Relaxed structures from a DFT study of the reaction PH3(g) → PH2* + H* (dissociative adsorption) at the two atoms of one dimer (bare Si and bare Si) on clean Si(001)-2×1, with one Ga atom in the nearest like top site that isn't bonded to the site

They can include metastable forms and reference structures, such as a clean host or a free molecule. Learned potentials proposed many of the starting structures, and made any amorphous part.

A slab (GaH35PSi111, net moment 1 μB), relaxed in r2SCAN+rVV10 with the first 64 atoms held:
148
Lattice="15.3748 0 0 0 15.3748 0 0 0 25" pbc="T T F"
H 1.922 0.789 6
H 5.766 0.789 6
H 9.609 0.789 6
H 13.453 0.789 6
H 1.922 3.055 6
H 5.766 3.055 6
H 9.609 3.055 6
H 13.453 3.055 6
H 1.922 4.633 6
H 5.766 4.633 6
H 9.609 4.633 6
H 13.453 4.633 6
H 1.922 6.899 6
H 5.766 6.899 6
H 9.609 6.899 6
H 13.453 6.899 6
H 1.922 8.476 6
H 5.766 8.476 6
H 9.609 8.476 6
H 13.453 8.476 6
H 1.922 10.742 6
H 5.766 10.742 6
H 9.609 10.742 6
H 13.453 10.742 6
H 1.922 12.32 6
H 5.766 12.32 6
H 9.609 12.32 6
H 13.453 12.32 6
H 1.922 14.586 6
H 5.766 14.586 6
H 9.609 14.586 6
H 13.453 14.586 6
Si 1.922 1.922 6.968
Si 5.766 1.922 6.968
Si 9.609 1.922 6.968
Si 13.453 1.922 6.968
Si 1.922 5.766 6.968
Si 5.766 5.766 6.968
Si 9.609 5.766 6.968
Si 13.453 5.766 6.968
Si 1.922 9.609 6.968
Si 5.766 9.609 6.968
Si 9.609 9.609 6.968
Si 13.453 9.609 6.968
Si 1.922 13.453 6.968
Si 5.766 13.453 6.968
Si 9.609 13.453 6.968
Si 13.453 13.453 6.968
Si 0 1.922 8.327
Si 3.844 1.922 8.327
Si 7.687 1.922 8.327
Si 11.531 1.922 8.327
Si 0 5.766 8.327
Si 3.844 5.766 8.327
Si 7.687 5.766 8.327
Si 11.531 5.766 8.327
Si 0 9.609 8.327
Si 3.844 9.609 8.327
Si 7.687 9.609 8.327
Si 11.531 9.609 8.327
Si 0 13.453 8.327
Si 3.844 13.453 8.327
Si 7.687 13.453 8.327
Si 11.531 13.453 8.327
Si 3.885 -0.001 9.67
Si 7.654 0.003 9.681
Si 11.565 0.002 9.694
Si 15.341 0.001 9.69
Si 3.883 3.843 9.69
Si 7.663 3.833 9.704
Si 11.559 3.84 9.69
Si 15.335 3.845 9.672
Si 3.878 7.689 9.678
Si 7.649 7.687 9.678
Si 11.569 7.69 9.694
Si 15.339 7.69 9.691
Si 3.874 11.53 9.682
Si 7.649 11.534 9.685
Si 11.571 11.532 9.674
Si 15.335 11.53 9.671
Si 1.939 0.001 10.941
Si 1.911 3.846 10.939
Si 9.6 7.671 10.947
Si 1.909 11.53 10.94
Si 9.616 11.517 10.94
Si 9.602 0.018 10.964
Si 9.619 3.828 10.995
Si 1.93 7.687 10.953
Si 5.762 0.002 11.116
Si 13.456 0.006 11.147
Si 5.769 3.848 11.149
Si 13.456 3.858 11.117
Si 5.759 7.682 11.118
Si 5.759 11.523 11.132
Si 13.456 11.526 11.116
Si 13.459 7.693 11.152
Si 1.917 1.924 12.265
Si 1.891 5.762 12.272
Si 9.587 5.766 12.289
Si 1.891 9.613 12.271
Si 9.61 9.604 12.265
Si 1.916 13.453 12.264
Si 9.623 13.452 12.251
Si 9.602 1.89 12.366
Si 5.74 1.907 12.534
Si 13.467 1.946 12.53
Si 5.812 5.781 12.544
Si 13.445 5.764 12.544
Si 5.793 9.599 12.531
Si 13.452 9.628 12.55
Si 13.47 13.438 12.523
Si 5.726 13.454 12.518
Si 7.755 13.44 13.742
Si 3.727 1.802 13.801
Si 7.716 1.917 13.831
Si 0.103 2.036 13.797
Si 0.099 5.662 13.793
Si 11.411 5.673 13.77
Si 3.763 5.786 13.754
Si 7.804 5.909 13.832
Si 7.8 9.465 13.815
Si 3.756 9.588 13.762
Si 0.106 9.718 13.799
Si 11.407 9.706 13.767
Si 0.103 13.349 13.798
Si 11.449 13.343 13.766
Si 3.724 13.575 13.807
Si 11.507 2.14 13.864
Si 0.976 0.006 14.525
Si 10.749 0.058 14.517
Si 2.815 3.809 14.536
Si 8.699 11.47 14.513
Si 2.813 11.569 14.541
Ga 8.715 3.898 14.74
Si 0.695 7.688 14.813
Si 10.655 7.69 14.754
Si 3.006 7.684 14.892
Si 8.457 15.354 14.852
Si 10.918 11.532 15.232
Si 3.199 0.004 15.268
Si 0.598 3.846 15.257
Si 11.079 3.922 15.347
Si 8.296 7.699 15.322
Si 0.597 11.538 15.261
H 13.1 7.621 16.776
P 11.691 7.679 16.802
H 11.457 8.8 17.62
H 11.367 6.608 17.654
